First-principles data

According to r2SCAN meta-GGA, Zn6Al (P4/nbm) has a Re(ε) at 633 nm of -49 and an imaginary part of the relative permittivity at 633 nm of 25.
At the r2SCAN+rVV10 level, hexagonal Na2LiSb (P6_3/mmc, hexagonal) shows a computed minimum direct band gap with spin-orbit coupling of 1.10 eV.
According to r2SCAN meta-GGA, LaAu2ZnSi (I-4m2) has a per-atom electron population of the occupied La(5d) states of 2.3, a barycentre of the filled part of the La 5d band referenced to the Fermi energy of -2.55 eV, a per-atom electron population of the occupied La(4f) states of 0.2, a barycentre of the filled part of the La 4f band referenced to the Fermi energy of -1.88 eV, a per-atom electron population of the occupied Au(5d) states of 9.6 and a barycentre of the filled part of the Au 5d band referenced to the Fermi energy of -5.38 eV.
At the r2SCAN+rVV10 level, monoclinic C4H16N2O8S2Zn (C2/m, monoclinic) shows a dE_g/dP of 76.3 meV/GPa, a computed V(dE_g/dV) of -1.51 eV, a computed direct band gap deformation potential ∂E_g,dir/∂ln V of -1.66 eV and a modulus of hydrostatic compression of 19.7 GPa.
According to r2SCAN meta-GGA, tetragonal YCo4B4 (P4_2/nmc, tetragonal) has a magnetic moment per atom of 0.00 μ_B/atom.
At the r2SCAN meta-GGA level, orthorhombic TiPd8Sb2 (Immm, orthorhombic) shows an imaginary part of the interband dielectric function at 3 eV of 15 and an imaginary part of the interband dielectric function at 5 eV of 6.5.
At the r2SCAN meta-GGA level, HfTiMn2 (Fm-3m) shows a Re(ε) at 633 nm of 2.0 and an imaginary part of the relative permittivity at 633 nm of 7.8.
At the r2SCAN meta-GGA level, CsAg(SeO4)2 (C2/m) shows a per-atom electron population of the occupied Cs(5p) states of 6.0, a Cs 5p-band center vs. VBM (occupied states) of -4.85 eV, a per-atom electron population of the occupied Ag(4d) states of 9.1, an Ag 4d-band center vs. VBM (occupied states) of -3.57 eV, a per-atom electron population of the occupied Se(4p) states of 1.4 and a Se 4p-band center vs. VBM (occupied states) of -5.09 eV.
According to r2SCAN meta-GGA, hexagonal CoRh3 (P6_3/mmc, hexagonal) has a CIELAB lightness of 88, a color coordinate a* of 2, a b* coordinate in CIELAB colour space of 1 and a CIELAB chroma C* of 2.
According to r2SCAN meta-GGA, orthorhombic CaCuSi2 (Cmcm, orthorhombic) has a DOS at E_F of 0.26 per eV per atom.
According to r2SCAN+U, orthorhombic NaEuPO4 (Cmcm, orthorhombic) has a mean Eu spin magnetic moment including the spin polarization it induces of 6.99 μB.
According to r2SCAN+rVV10 shifted to the HSE06 gap, MgCd7Te8 (F-43m) has a refractive index in the long-wavelength limit of 2.62, an optical permittivity ε_opt of 6.86, a real refractive index (589 nm) of 2.95, a direct absorption edge (α = 1 μm⁻¹) of 1.79 eV, a computed absorption onset energy minus bandgap of 0.03 eV and a direct absorption edge (α = 10 μm⁻¹) of 2.91 eV.
According to r2SCAN meta-GGA, Nb2RhIrGe2 (Pm) has a C46 of 18.1 GPa.
At the r2SCAN+rVV10 shifted to the HSE06 gap level, orthorhombic Rb4Au2SbP (Amm2, orthorhombic) shows a computed absorption onset energy minus bandgap of 0.51 eV, a direct absorption edge (α = 10 μm⁻¹) of 2.38 eV, a direct absorption coefficient at 589 nm of 0.80 per μm and an ideal PCE at 0.5 μm absorber thickness (direct transitions only) of 20.6 %.
According to r2SCAN meta-GGA, orthorhombic YMgIr (Pnma, orthorhombic) has a DOS at E_F of 0.42 per eV per atom.
At the r2SCAN meta-GGA level, orthorhombic Sr2AuGa5 (Cmcm, orthorhombic) shows a spectral reflectance R(λ) at 450 nm of 58 %, a spectral reflectance R(λ) at 550 nm of 59 %, a spectral reflectance R(λ) at 633 nm of 57 % and a spectral reflectance R(λ) at 650 nm of 58 %.